[an optimally tuned hybrid (PBE-based)] HfO4Pt (Cmmm): tuned fraction of short-range exact exchange = 21.3 %, WF spread Ω for the orbital used to tune the hybrid = 0.84 Å²
[an optimally tuned hybrid (PBE-based)] delafossite AgScO2 (R-3m): tuned fraction of short-range exact exchange = 34.3 %, WF spread Ω for the orbital used to tune the hybrid = 1.02 Å²